First-principles data

| formula | symmetry | theory | width of hyperbolic range [eV] | mean interband ε2 from 800 to 2500 nm |
|---|---|---|---|---|
| Rb3Ag2Br7 | I4/mmm | r²SCAN+rVV10 | 0.40 | 5.8 |
| ScNi4B4 | P42/nmc | r2SCAN meta-GGA | 0.00 | 36 |
| Ca3LaSn12 | P4/mmm | r2SCAN meta-GGA | 0.00 | 80 |
| CaPd6Sb | P4/mmm | r2SCAN meta-GGA | 0.00 | 35 |
| La2Sn5 | Cmmm | r2SCAN meta-GGA | 0.00 | 55 |
| SrPdIn | Pbcm | r2SCAN meta-GGA | 0.00 | 38 |
| PrAuBi2 | P4/nmm | r²SCAN+rVV10 | 0.00 | 30 |
| V4Pt2CN | P-3m1 | r2SCAN meta-GGA | 0.00 | 47 |
| Sr2Mg6Al | C2/m | r2SCAN meta-GGA | 0.00 | 51 |
| η-Ti3N2 | - | r2SCAN meta-GGA | 0.00 | 41 |
| Sr3Pt4In4 | Immm | r2SCAN meta-GGA | 0.00 | 34 |
| ScNi4Ge2 | P42/mnm | r2SCAN meta-GGA | 0.00 | 46 |
| Ti2RhPdGa2 | P-6m2 | r2SCAN meta-GGA | 0.00 | 41 |
| Cr2Ni9Zn | P4/mmm | r2SCAN meta-GGA | 0.00 | 58 |
| CaRhAs2 | Cmcm | r2SCAN meta-GGA | 0.00 | 28 |
| Mg2Ag4In3 | R-3m | r2SCAN meta-GGA | 0.00 | 30 |
| ScMgCu2 | P4/mmm | r2SCAN meta-GGA | 0.00 | 25 |
| Tb5S7 | C2/m | r2SCAN meta-GGA | 0.61 | 3.3 |
| Sc6As2P3Te | C2/m | r2SCAN meta-GGA | 0.00 | 5.4 |
| Cu3Ag2Al2 | C2/m | r2SCAN meta-GGA | 0.00 | 23 |
| Y3NiPt2 | P21/m | r2SCAN meta-GGA | 0.00 | 35 |
| Mg11Cu4Zn9 | Cmmm | r2SCAN meta-GGA | 0.00 | 68 |
| Ca2AgIn3 | Pmm2 | r2SCAN meta-GGA | 0.18 | 18 |
| Sc2SnS | R-3m | r2SCAN meta-GGA | 0.00 | 32 |